TaNb3AsBi3 in Pmm2, +2.4% [010] uniaxial strain by HSE06 -> DOS within ~0.2 eV of E_F 0.215 states/eV per atom, energy difference ΔE with respect to the unstrained lattice 4.314 meV per atom, longitudinal stress in uniaxial tension (+) or compression (−) 2.641 GPa
MoIr5 in Cmmm, P = 4 GPa by GAM -> DOS within ~0.2 eV of E_F 0.771 states/eV per atom
Ni4Au in R-3m, P = 4 GPa by r2SCAN -> DOS within ~0.2 eV of E_F 1.117 states/eV per atom, spin polarization near the Fermi level -74.17 %, maximum site-projected spin moment 0.842 Bohr magnetons
CuSiAsTe in R3m by HLE17 -> DOS within ~0.2 eV of E_F 0.218 states/eV per atom, average Fermi velocity 3.355 10⁵ m/s
SrNiCuGa in R3m by SCAN -> DOS within ~0.2 eV of E_F 0.500 states/eV per atom, average Fermi velocity 5.804 10⁵ m/s
HfZrMo2Si2 in Cm by r2SCAN -> DOS within ~0.2 eV of E_F 0.538 states/eV per atom, direction-averaged Drude plasma frequency 2.294 eV, ⟨ρλ⟩ (orientational average) 29.88 10⁻¹⁶ Ω m²
Sc4AuGa3 in P4/mmm by r2SCAN -> DOS within ~0.2 eV of E_F 0.584 states/eV per atom
Ba2RuAlO6 in Fm-3m by LDA (remark: not the ground state) -> DOS within ~0.2 eV of E_F 0.432 states/eV per atom, spin polarization near the Fermi level 14.08 %, maximum site-projected spin moment 1.265 Bohr magnetons
MoNi4 in I4/m, (001) plane strained biaxially by +3% by revTPSS -> DOS within ~0.2 eV of E_F 0.981 states/eV per atom
PdNiAuIn in Pmmm, -2% biaxial strain in the (001) plane by rev-vdW-DF2 -> DOS within ~0.2 eV of E_F 0.280 states/eV per atom, energy difference ΔE with respect to the unstrained lattice 8.820 meV per atom, mean biaxial stress (tension positive) -4.669 GPa
Ta2NbHfN4 in Pmm2 by TM -> DOS within ~0.2 eV of E_F 0.424 states/eV per atom
PtSbTe in Pmn2_1 by AM05 -> DOS within ~0.2 eV of E_F 0.518 states/eV per atom
SnPbSi in P3m1 by optB88-vdW -> DOS within ~0.2 eV of E_F 0.171 states/eV per atom
BaLaCoSe4 in I4mm by AM05 -> DOS within ~0.2 eV of E_F 0.549 states/eV per atom
SrZn2GaGe in I4mm by PBEsol -> DOS within ~0.2 eV of E_F 0.242 states/eV per atom, isotropic shear modulus μ (Hill approximation) 44.71 GPa, E_VRH 108.5 GPa, elastic tensor component C11 118.8 GPa, elastic tensor component C12 27.03 GPa, elastic tensor component C13 39.17 GPa
In2BNP2 in Cm, -2.25% strain along [001], no Poisson relaxation by optPBE-vdW -> DOS within ~0.2 eV of E_F 0.037 states/eV per atom, energy difference ΔE with respect to the unstrained lattice 4.508 meV per atom, longitudinal stress in uniaxial tension (+) or compression (−) -3.565 GPa
FePt (iron platinum) in Amm2 by AM05 -> DOS within ~0.2 eV of E_F 0.872 states/eV per atom, spin polarization near the Fermi level -61.26 %, maximum site-projected spin moment 2.936 Bohr magnetons [experiment: FePt (CuAuI type, P4/mmm): ordered moment 2.8 μB (for Fe, 300 K, atomically ordered)]
AlB2-type ZrB2 in P6/mmm, +4.5% shear strain between [0001] and [1-100] by optB86b-vdW -> DOS within ~0.2 eV of E_F 0.108 states/eV per atom, energy difference ΔE with respect to the unstrained lattice 16.41 meV per atom, shear stress τ 11.46 GPa
NbNi2Mg in P4/mmm, in the NbNi2In lattice by HSE06 -> DOS within ~0.2 eV of E_F 0.322 states/eV per atom, average Fermi velocity 5.946 10⁵ m/s
Mg2ScPd3 in P4/mmm by rev-vdW-DF2 -> DOS within ~0.2 eV of E_F 0.462 states/eV per atom
La2PtNiB2N2 in P-4m2 by SCAN -> DOS within ~0.2 eV of E_F 0.354 states/eV per atom
Ti4AlSn in C2/m by LDA -> DOS within ~0.2 eV of E_F 0.815 states/eV per atom
MnS2 (manganese disulfide) in R-3m, (0001) plane strained biaxially by +3.6% by LDA -> DOS within ~0.2 eV of E_F 0.346 states/eV per atom, average Fermi velocity 2.782 10⁵ m/s, spin polarization near the Fermi level -52.74 %, maximum site-projected spin moment 3.061 Bohr magnetons, energy difference ΔE with respect to the unstrained lattice 8.720 meV per atom, mean biaxial stress (tension positive) 2.519 GPa [experiment: unstrained MnS2 (pyrite, Pa-3): ordered moment 5 μB (for Mn)]
Ru2AgCu3 in Amm2, P = 6 GPa by WC -> DOS within ~0.2 eV of E_F 1.182 states/eV per atom
ZrNbN2 in P4/mmm, [110], [001] shear strain component = +1.12% by rMS-RPBEl -> DOS within ~0.2 eV of E_F 0.443 states/eV per atom, average Fermi velocity 8.392 10⁵ m/s, energy difference ΔE with respect to the unstrained lattice 0.430 meV per atom, shear stress τ 1.105 GPa
PbSi7 in Cmm2 by r2SCAN -> DOS within ~0.2 eV of E_F 0.067 states/eV per atom, isotropic shear modulus μ (Hill approximation) 40.33 GPa, E_VRH 102.6 GPa, Hill-averaged Poisson ratio 0.272, longitudinal wave velocity of the polycrystalline aggregate 5.991 km/s, S-wave velocity of the polycrystalline material 3.353 km/s
Mo2RhNi in P4/mmm by LDA -> DOS within ~0.2 eV of E_F 0.825 states/eV per atom, average Fermi velocity 3.677 10⁵ m/s
Sc3NiCu2 in Cmmm, (001) plane strained biaxially by +1.5% by LDA -> DOS within ~0.2 eV of E_F 0.722 states/eV per atom
Y2Si in I4/mcm by optB86b-vdW -> DOS within ~0.2 eV of E_F 1.574 states/eV per atom
Mn3N in P6_322 by PBEsol+SOC (remark: not the ground state) -> DOS within ~0.2 eV of E_F 0.975 states/eV per atom, maximum site-projected spin moment 2.573 Bohr magnetons, largest magnitude of the atomic orbital moment μ_L 0.014 Bohr magnetons
W2N (ditungsten nitride) in Pmmn by PBEsol -> DOS within ~0.2 eV of E_F 0.325 states/eV per atom, direction-averaged Drude plasma frequency 4.478 eV, ⟨ρλ⟩ (orientational average) 13.62 10⁻¹⁶ Ω m²
CaLaAuIn in F-43m by HSE06 -> DOS within ~0.2 eV of E_F 0.490 states/eV per atom, average Fermi velocity 6.192 10⁵ m/s, isotropic shear modulus μ (Hill approximation) 19.38 GPa, E_VRH 51.65 GPa, elastic tensor component C11 64.98 GPa, elastic tensor component C12 44.59 GPa